Computed values

| compound | space group | functional | remark | energy of mixing from Mg4OF6 and Ca4OF6 in the P42/nmc structure [meV/atom] |
|---|---|---|---|---|
| monoclinic CaMg<sub>7</sub>O<sub>2</sub>F<sub>12</sub> | Pm | PBEsol | - | 11.35 |
| orthorhombic Ca<sub>2</sub>Mg<sub>2</sub>OF<sub>6</sub> | Pmmn | PBE | doubtful: it includes the strain energy of another functional's geometry | 33.63 |